DFT results

- ordered Mg0.5Zn0.5O (Pmn21): r2SCAN meta-GGA ΔE relative to the Pm configuration 0.409 meV per atom
- ZnInGaSnN4 (Amm2), Cm-type order, 50% pairs of dissimilar atoms: r2SCAN meta-GGA ΔE relative to the Pm configuration 19.15 meV per atom
- ordered Ta0.5Nb0.5S2 (P1): SevenNet-0 (machine-learned potential) (remark: doubtful: it includes the strain energy of another functional's geometry) ΔE relative to the Pm configuration -0.034 meV per atom
- PdPtNi2Si4 (P1), P1-type order, 67% pairs of dissimilar atoms: BEEF-vdW (remark: doubtful: it includes the strain energy of another functional's geometry) ΔE relative to the Pm configuration -1.962 meV per atom
- InAu2Sb (P-1): WC (remark: doubtful: it includes the strain energy of another functional's geometry) ΔE relative to the Pm configuration 2.258 meV per atom
- NaLa2TlSe3S (C2/m), C2/m order with 50% unlike pairs: HSE06 hybrid DFT ΔE relative to the Pm configuration 8.665 meV per atom
- Ba2Zn2Se3S (P1): vdW-DF-cx (remark: doubtful: it includes the strain energy of another functional's geometry) ΔE relative to the Pm configuration 1.719 meV per atom
- TaV3Co4Ge4 (Cc): HSE06 hybrid DFT (remark: doubtful: it includes the strain energy of another functional's geometry) ΔE relative to the Pm configuration 2.717 meV per atom
- Zn2SSe (Pmn21): GGA-PBEsol ΔE relative to the Pm configuration -2.016 meV per atom
- MoW3Te8 (P-1): BEEF-vdW (remark: doubtful: it includes the strain energy of another functional's geometry) ΔE relative to the Pm configuration -0.269 meV per atom
- In3GaTeSe2S (P1): HSE06+D3 ΔE relative to the Pm configuration 9.426 meV per atom
- AcLaTl2Te3Se (Cm), Cm-type order, 50% pairs of dissimilar atoms: GGA-PBEsol ΔE relative to the Pm configuration 5.264 meV per atom
- ordered MoSe1.5Te0.5 (P-1), P-1-type order, 41% pairs of dissimilar atoms: optB88-vdW (remark: doubtful: it includes the strain energy of another functional's geometry) ΔE relative to the Pm configuration 4.721 meV per atom
- RhNiSi3Ge (P2/m): HSE06 hybrid DFT (remark: doubtful: it includes the strain energy of another functional's geometry) ΔE relative to the Pm configuration 15.75 meV per atom